Calculations on Sb$_3$O$_4$Br (space group P4/mmm) with DFT (PBEsol) (remark: without LO-TO splitting) yield a highest Γ-point phonon frequency of 505 cm⁻¹.
Calculations on ZrVSe3Te (space group P3m1) with DFT (LDA) yield an atomic volume of 21.9 Å³ per atom.
With PET-OMat-S (machine-learned potential), we obtain for B$_3$P$_2$Sb (space group P3m1) (under biaxial strain of +1% in the (0001) plane) an E$_{strain}$ of 2.725 meV per atom and an average of the two in-plane principal stresses (tension taken as positive) of 3.093 GPa.
With hybrid DFT (HSE06), we obtain for ZnAlBiTe (space group R3m) (on the lattice of ZnAlSbTe) a theoretical direct band gap of 1.225 eV.
With DFT (r2SCAN), we obtain for ordered CaMg$_{0.5}$Zn$_{1.5}$ (space group R$\bar{3}$m) a D(E) averaged from about 0.2 eV below to about 0.2 eV above E$_F$ of 0.548 states/eV per atom, a Drude plasma energy ħω_p averaged over directions of 5.574 eV, an in-plane Drude plasma frequency of 5.707 eV, a c-axis Drude plasma frequency of 5.299 eV, a ρ$_{0λ}$ averaged over transport directions of 11.58 10⁻¹⁶ Ω m² and a resistivity–mean free path product in the basal plane of 11.48 10⁻¹⁶ Ω m².
Calculations on HfNi$_2$Si$_2$ (space group I4/mmm) with DFT (PBEsol) yield a ρ$_{ph}$(300 K) in the ab plane of 15.28 micro-ohm cm, a ρ$_c$ (phonon-limited, 300 K) of 8.508 micro-ohm cm, a λ$_e$-ph of 0.289 and an electron mean free path at 300 K of 8.692 nm.
Calculations on MoBiAs (space group Cmc2$_1$) with hybrid DFT (HSE06) yield a formation enthalpy of 0.21 eV atom⁻¹.
Calculations on ZrPtAg (space group I4mm) with DFT (PBEsol) yield a theoretical bandgap of 0.00 eV.
With DFT (r2SCAN), we obtain for TiAgCu$_4$ (space group F$\bar{4}$3m) (strained +4.5% in shear between [001] and [110]) a lowest Γ-point phonon frequency excluding acoustic modes (imaginary reported as negative) of 93.26 cm⁻¹.
Calculations on MgSnF6 (space group Fm-3m) with DFT (r2SCAN) yield a total (electronic + ionic) dielectric constant of 4.5.
Calculations on ordered Ga$_{0.8}$Al$_{0.2}$P$_{0.2}$As$_{0.8}$ (space group R3m) (under biaxial strain of -1.5% in the (0001) plane) with TM yield a theoretical bandgap of 1.09 eV.
With vdW-DF-C09, we obtain for LiBa$_2$TiO$_6$ (space group Fm$\bar{3}$m) (remark: doubtful: a missing or small moment may come from starting with too little spin, or none) a magnetic moment of 0.00 μB per atom.
Calculations on aluminum monotelluride (space group Fm$\bar{3}$m) with DFT (r2SCAN) yield a density of 5.143 g/cm^3, a mean NN distance of 2.922 angstrom, a cell length a of 5.844 angstrom and an average distance from the Al site to its 6 nearest neighbors of 2.922 angstrom.
With PET-OMat-S (machine-learned potential), we obtain for RuAl7 (space group P4/mmm) a B$_0$ of 102 GPa.
Calculations on Mg$_3$LaAl$_8$ (space group P3m1) with MACE-MPA-0 (machine-learned potential) (remark: without LO-TO splitting) yield a highest Γ-point phonon frequency of 338 cm⁻¹.
Calculations on Nb$_2$RhSi$_2$ (space group P4/mbm) with optB88-vdW yield a formation enthalpy of -0.59 eV atom⁻¹.